DFT results

According to DFT (r2SCAN), an In atom (with a share of the trapped electrons; neighbours O at 2.12, 2.19, 2.24 and 2.30 Å; nearest metal Zn at 2.99 Å; 5.56 Å from the defect) at interstitial H (charge -1; as a hydroxyl; nearest metals In at 2.4 Å, Ga at 2.5 Å, In at 2.5 Å, In at 2.6 Å and Zn at 2.7 Å) in a-InGaZnO (In:Ga:Zn = 4:1:1) (remark: a learned potential made the glass; it may ionize in a larger cell; metals trap two of the electrons, and in HSE06 such forms are almost never as stable as charge +1; includes a lasting rearrangement of the glass) has a gain of s electrons in the atom's sphere (relative to the same atom without the defect) of 0.14. At the DFT (r2SCAN) level, a Zn atom (with a share of the trapped electrons; neighbours O at 1.99, 2.15 and 2.15 Å; nearest metal Zn at 2.42 Å; 1.63 Å from the defect) at an O vacancy (charge 0; the missing O was bonded to 1 Ga and 2 Zn; nearest metals Zn at 1.6 Å, Zn at 1.6 Å, Ga at 2.4 Å, Zn at 2.7 Å and Zn at 2.8 Å) in non-crystalline Ga-Zn oxide of metal composition Ga:Zn = 1:5 (remark: a learned potential made the glass) shows a gain of s electrons in the atom's sphere (relative to the same atom without the defect) of 0.10. At the DFT (r2SCAN) level, a Ga atom (with a share of the trapped electrons; neighbours O at 1.85, 2.00 and 2.00 Å; nearest metal In at 2.67 Å; 3.93 Å from the defect) at interstitial H (charge -1; as a hydroxyl; nearest metals Zn at 2.5 Å, Zn at 2.6 Å, Zn at 2.6 Å, Zn at 2.6 Å and In at 2.7 Å) in a-InGaZnO (In:Ga:Zn = 1:1:2) (remark: a learned potential made the glass; it may ionize in a larger cell; metals trap two of the electrons, and in HSE06 such forms are almost never as stable as charge +1; includes a lasting rearrangement of the glass) shows a gain of s electrons in the atom's sphere (relative to the same atom without the defect) of 0.13. At the DFT (r2SCAN) level, an In atom (with a share of the trapped electrons; neighbours O at 2.13, 2.24, 2.32 and 2.38 Å; nearest metal In at 2.84 Å; 3.28 Å from the defect) at interstitial H (charge -1; as a hydroxyl; nearest metals In at 2.7 Å, Zn at 2.7 Å, Ga at 2.8 Å, Zn at 2.8 Å and Zn at 3.3 Å) in a-InGaZnO (In:Ga:Zn = 5:1:6) (remark: a learned potential made the glass; it may ionize in a larger cell; metals trap two of the electrons, and in HSE06 such forms are almost never as stable as charge +1) shows a gain of s electrons in the atom's sphere (relative to the same atom without the defect) of 0.19. According to DFT (r2SCAN), a Ga atom (with a share of the trapped electrons; neighbours O at 1.90, 1.98 and 1.98 Å; nearest metal Zn at 2.42 Å; 1.75 Å from the defect) at an O vacancy with one H 2.2 Å away (charge -1; as H on metal; the missing O was bonded to 1 In, 1 Ga and 2 Zn; the metals nearest to the vacant site are Ga at 1.7 Å, Zn at 1.8 Å, Zn at 2.3 Å, In at 2.4 Å and Zn at 2.9 Å) in a-InGaZnO4 (cooling rate 3 K/ps) (remark: a learned potential made the glass; metals trap two of the electrons, and in HSE06 such forms are almost never as stable as charge +1) has a gain of s electrons in the atom's sphere (relative to the same atom without the defect) of 0.14. At the DFT (r2SCAN) level, a Ga atom (with a share of the trapped electrons; neighbours O at 1.81, 1.85 and 2.02 Å; nearest metal Ga at 2.40 Å; 1.7 Å from the defect) at an O vacancy with one H 2.3 Å away (charge -1; as H on metal; the missing O was bonded to 3 Ga; the metals nearest to the vacant site are Ga at 1.0 Å, Ga at 1.7 Å, Ga at 3.0 Å, Ga at 3.5 Å and Ga at 3.6 Å) in amorphous Ga2O3 (remark: a learned potential made the glass; metals trap two of the electrons; includes a lasting rearrangement of the glass) shows a gain of s electrons in the atom's sphere (relative to the same atom without the defect) of 0.10. At the DFT (r2SCAN) level, a Zn atom (with a share of the trapped electrons; neighbours O at 1.92, 2.01 and 2.16 Å; nearest metal Zn at 2.43 Å; 1.52 Å from the defect) at an O vacancy (charge 0; the missing O was bonded to 1 Ga and 3 Zn; nearest metals Zn at 1.5 Å, Ga at 2.2 Å, Zn at 2.4 Å, Zn at 2.6 Å and Ga at 3.1 Å) in a-InGaZnO (In:Ga:Zn = 1:3:6) (remark: a learned potential made the glass; it may ionize in a larger cell) shows a gain of s electrons in the atom's sphere (relative to the same atom without the defect) of 0.10. According to DFT (r2SCAN), an In atom (with a share of the trapped electrons; neighbours O at 2.17, 2.21, 2.34, 2.51 and 2.58 Å; nearest metal In at 3.06 Å; 2.91 Å from the defect) at interstitial H (charge -1; as a hydroxyl; nearest metals In at 2.3 Å, Zn at 2.4 Å, In at 2.5 Å, In at 2.7 Å and In at 2.9 Å) in a-InGaZnO (In:Ga:Zn = 10:1:1) (remark: a learned potential made the glass; it may ionize in a larger cell; metals trap two of the electrons, and in HSE06 such forms are almost never as stable as charge +1; includes a lasting rearrangement of the glass) has a gain of s electrons in the atom's sphere (relative to the same atom without the defect) of 0.15. At the DFT (r2SCAN) level, an In atom (with a share of the trapped electrons; neighbours O at 2.19, 2.19, 2.27, 2.36 and 2.40 Å; nearest metal Ga at 2.74 Å; 2.23 Å from the defect) at an O vacancy holding one H (charge -1; as H on metal; the missing O was bonded to 1 In and 2 Ga; nearest metals Ga at 1.7 Å, Ga at 1.9 Å, In at 2.2 Å, In at 3.2 Å and Ga at 3.5 Å) in non-crystalline In-Ga oxide of metal composition In:Ga = 1:2 (remark: a learned potential made the glass; the structure isn't a minimum in HSE06; metals trap two of the electrons, and in HSE06 such forms are almost never as stable as charge +1) shows a gain of s electrons in the atom's sphere (relative to the same atom without the defect) of 0.08. At the DFT (r2SCAN) level, an In atom (with a share of the trapped electrons; neighbours O at 2.25, 2.30, 2.35 and 2.44 Å; nearest metal Zn at 3.21 Å; 2.29 Å from the defect) at an O vacancy (charge 0; the missing O was bonded to 1 In, 1 Ga and 1 Zn; nearest metals In at 2.3 Å, Zn at 2.3 Å, Ga at 2.6 Å, Ga at 2.6 Å and Zn at 3.2 Å) in a-InGaZnO (In:Ga:Zn = 1:4:1) (remark: a learned potential made the glass; it may ionize in a larger cell; includes a lasting rearrangement of the glass) shows a gain of s electrons in the atom's sphere (relative to the same atom without the defect) of 0.32. At the DFT (r2SCAN) level, a Zn atom (with a share of the trapped electrons; neighbours O at 2.03 and 2.05 Å; nearest metal Zn at 2.64 Å; 2.63 Å from the defect) at interstitial H (charge -1; as a hydroxyl; nearest metals Zn at 2.4 Å, Zn at 2.6 Å, Zn at 2.6 Å, Zn at 2.6 Å and Zn at 2.7 Å) in amorphous Ga-Zn oxide (Ga:Zn = 1:2) (remark: a learned potential made the glass; metals trap two of the electrons, and in HSE06 such forms are almost never as stable as charge +1; includes a lasting rearrangement of the glass) shows a gain of s electrons in the atom's sphere (relative to the same atom without the defect) of 0.07. According to DFT (r2SCAN), a Ga atom (with a share of the trapped electrons; neighbours O at 1.87, 1.95 and 1.97 Å; nearest metal In at 2.65 Å; 1.81 Å from the defect) at an O vacancy holding one H (charge -1; as H on metal; the missing O was bonded to 2 In and 1 Ga; nearest metals In at 1.6 Å, Ga at 1.8 Å, In at 2.2 Å, In at 3.5 Å and In at 3.5 Å) in non-crystalline In-Ga oxide of metal composition In:Ga = 2:1 (remark: a learned potential made the glass; it may ionize in a larger cell; metals trap two of the electrons, and in HSE06 such forms are almost never as stable as charge +1) has a gain of s electrons in the atom's sphere (relative to the same atom without the defect) of 0.11. According to DFT (r2SCAN), a Zn atom (with a share of the trapped electrons; neighbours O at 1.97, 1.98 and 2.19 Å; nearest metal In at 2.62 Å; 2.77 Å from the defect) at interstitial H (charge -1; as a hydroxyl; nearest metals Zn at 2.4 Å, Ga at 2.4 Å, In at 2.7 Å, Zn at 2.8 Å and Zn at 2.8 Å) in a-InGaZnO (In:Ga:Zn = 1:3:2) (remark: a learned potential made the glass; metals trap two of the electrons, and in HSE06 such forms are almost never as stable as charge +1) has a gain of s electrons in the atom's sphere (relative to the same atom without the defect) of 0.07.